r2SCAN+rVV10 run on initially clean Al(100) after adsorption of 18.9 H atoms per nm², removal of one surface atom as Al(g), 1.27 nm² surface cell (remark: not checked against measurements; an upper bound) finished: removal energy at the easiest site found, with any ligands taken from the surface = 4.28 eV